| formula | space group | system | method | remark | result | expt. |
|---|---|---|---|---|---|---|
| Fe2Rh5Pt | #139 | - | DFT-PBEsol | - | cell parameter a 5.323 Å; c-axis lattice parameter 7.531 Å; density ρ 12.78 g/cm³; average distance from each atom to its closest neighbor 2.662 Å | - |
| SrY2S3 | #71 | - | DFT-r2SCAN | - | computed energy band gap 0.0 eV | - |
| Ba2Ag4Sn3P | #115 | sheared by +4.5% between the [110] and [001] axes | TPSS | - | density of states within about 0.2 eV of the Fermi energy 0.460 states/eV per atom | - |
| NiRu3Co2 | #38 | - | SevenNet-l3i5 (machine-learned potential) | - | incompressibility 236 GPa | - |
| SrNiCuSi | #186 | ε_[11-20] = +1.6%, uniaxial | DFT-HSE06 | - | computed energy band gap 0.0 eV | - |
| TiFe4Al8 | #139 | at p = 5 GPa | r2SCAN+rVV10 | doubtful | density of states within about 0.4 eV of the Fermi energy 0.435 states/eV per atom; spin polarization near the Fermi level -25.06 %; largest on-site spin moment 1.784 μB | - |
| nickel monosilicide | #12 | - | DFT-HSE06 | - | density of states within about 0.2 eV of the Fermi energy 0.218 states/eV per atom | - |
| TaRu6Al5 | #65 | - | DFT-PBEsol | - | Debye temperature derived from elastic moduli 493.3 K | - |
| Sn4Co2PdNi | #38 | - | DFT-PBEsol | - | density ρ 9.435 g/cm³; average distance from each atom to its closest neighbor 2.582 Å; cell parameter a 3.974 Å; cell length b 6.517 Å; c-axis lattice parameter 10.30 Å; mean Sn-site bond distance (CN = 12) 2.943 Å | - |
| Be2Zn3Se2Te3 | #160 | - | PET-OMat-S (machine-learned potential) | without LO-TO splitting | highest-frequency Γ mode without LO–TO splitting 481 cm^-1 | - |
| Mg5NiIn | #123 | (001)-plane biaxial strain: +1.5% | DFT-r2SCAN | - | density of states within about 0.2 eV of the Fermi energy 0.378 states/eV per atom; mean in-plane normal stress in the tension-positive convention 1.103 GPa | - |
| In6WO12 | #148 | sheared by +5.4% between the [1-100] and [0001] axes | PBE0@PBE | - | computed energy band gap 4.3 eV | - |
| Fe9Al2In | #164 | - | HISS | - | computed energy band gap 0.0 eV | - |
| zirconium trisulphide | #63 | ε_[001] = +1%, uniaxial | HSE06+D3 | - | computed energy band gap 1.9 eV | unstrained ZrS3 (ZrSe3 type, P21/m): optical gap = 2.08 eV (single crystal, indirect exciton gap, E perpendicular to b, optical absorption) |
| Sr2AlBiO6 | #87 | - | RPA@r2SCAN | - | heat of formation -2.5 eV/atom | - |
| V11Mo | #71 | under uniaxial strain of +1.5% in the [010] direction, other dimensions fixed | DFT (LDA) | - | computed energy band gap 0.0 eV | - |